Simulation summary

- Sr2YAuO6 (space group Fm-3m): HSE06 (remark: doubtful: it includes the strain energy of another functional's geometry) formation enthalpy -2.08 eV per atom
- AgHg₂AlSe₂S₂ (space group Cm): PET-MAD-S 1.6 (machine-learned potential) formation enthalpy -0.47 eV per atom
- Zr₂PtPdSi₂ (space group P-6m2): r2SCAN (remark: doubtful: it relaxed to a cell whose proportions differ from the given one's by over 8%) formation enthalpy -0.95 eV per atom
- K₂NaInI₄ (space group P2/m): r2SCAN+rVV10 formation enthalpy -1.51 eV per atom
- RbSrMgIn (space group F-43m): PBEsol formation enthalpy 0.06 eV per atom
- RbRhS₂ (space group P-3m1): PBEsol formation enthalpy -0.80 eV per atom
- NaAgAsCl₆ (space group C2): SevenNet-l3i5 (machine-learned potential) formation enthalpy -0.85 eV per atom
- Pd2AlSn3 (space group Pn-3m): LDA (remark: doubtful: it includes the strain energy of another functional's geometry) formation enthalpy -0.40 eV per atom